Crystal	System	Functional	Remark	Result
NH3-aided reaction of SiF3-N(SiH3)2 (SiN cluster model) with liquid water to break the Si-N bond	associative attack at 1 molar etchant, with 3 more water molecules included explicitly	PBE0-D3(BJ)/SMD//B3LYP-D4	this method missed its lab check; the change with temperature is unreliable; ωB97M-V's Si-N barriers are far below those from measured etch rates	log10 of the reaction rate per bond in 1/s from the Eyring equation at 80 °C with 1 M etchant 5.4
bare Ru(0001)	reaction [C4H7O]* + Ru(EtCp)(dmpd) → dmpd* + [C4H7O]Ru(EtCp)* (Ru(EtCp)(dmpd) = (2,4-dimethylpentadienyl)(ethylcyclopentadienyl)ruthenium) at a full inhibitor layer of butanal (bound by butanal → C4H7O* + ½ H2; 3.8 per nm²), 1.57 nm² cell	optB88-vdW//r2SCAN+rVV10	not checked against measurements; from a constrained structure, not a true saddle	transition-state energy referenced to the reactants at infinite separation 4.55 eV; Ea from the adsorbed state 5.40 eV